We ran r²SCAN on PdAl3 (P2_1/m) and found that its real part of the relative permittivity at 633 nm is -7.9 and its ε″(633 nm) is 29.
We ran r²SCAN on Ta4Nb2W3 (P-3m1) and found that its real part of the relative permittivity at 633 nm is 0.56 and its ε″(633 nm) is 20.
We ran r²SCAN on Cu8Au4In (Pmm2) and found that its real part of the relative permittivity at 633 nm is -12 and its ε″(633 nm) is 14.
When La3Ga3Al8 (Immm) is calculated with r²SCAN, the real part of the relative permittivity at 633 nm is -7.2 and the ε″(633 nm) is 29.
When ordered MoAs1.5P0.5 (Cm) is calculated with r²SCAN, the real part of the relative permittivity at 633 nm is 17 and the ε″(633 nm) is 16.
When NiHg4 (Im-3m) is calculated with r²SCAN, the real part of the relative permittivity at 633 nm is -6.9 and the ε″(633 nm) is 19.
We ran r²SCAN on BaScPd (P4/nmm) and found that its real part of the relative permittivity at 633 nm is -6.5 and its ε″(633 nm) is 11.
We ran r2SCAN+rVV10 on HgSn2Bi2 (C2/m) and found that its real part of the relative permittivity at 633 nm is -32 and its ε″(633 nm) is 21.